Computed values

hexagonal YAlCO (P6₃mc)
functional: PBEsol, with HSE06's band energies
hole weighted mobility μw: 76 cm² V⁻¹ s⁻¹
ab-plane hole mobility μh for tetragonal, trigonal or hexagonal symmetry: 55 cm² V⁻¹ s⁻¹